Computed values

DFT-HSE06 run on ordered Hg0.25Zn0.75S0.25Se0.75 [Cm, no. 8] finished: calculated minimum direct band gap = 1.589 eV
DFT-HSE06 run on AgCdAsS4 [I-4, no. 82] finished: calculated minimum direct band gap = 2.908 eV, harmonic average of the effective mass of holes over crystal directions = 0.847 m₀